HISS predicts that a single oxygen vacancy with an added NH unit near the amorphous HfO₂/amorphous In₂O₃ heterointerface (0.0 Å into the amorphous HfO2 from interface 1) (remark: one site in one model; a lower state of another sort isn't counted; a lower structure may be missing; the passivant doesn't stay bonded at the defect; the defect moves or rebonds away from this site; its depth differs with its charge; not checked against measurements) has a binding energy of NH relative to the free radical (Fermi energy at the centre of the band gap of amorphous In₂O₃, positive if favourable) of 4.55 eV.
r²SCAN predicts that an O atom (bonded to 2 In and 2 Zn; 2.98 Å from the defect) at an O vacancy holding one H (charge +1; as H on metal; the missing O was bonded to 1 In and 2 Zn; nearest metals Zn at 1.9 Å, Zn at 2.0 Å, In at 2.3 Å, Zn at 2.8 Å and Zn at 3.1 Å) in amorphous In-Ga-Zn oxide (In:Ga:Zn = 5:1:6) (remark: such values missed their lab check; a learned potential made the glass; includes a lasting rearrangement of the glass) has an electric quadrupole coupling constant C_Q of the O-17 nucleus of 2.44 MHz and an asymmetry parameter η of the electric field gradient tensor of 0.51.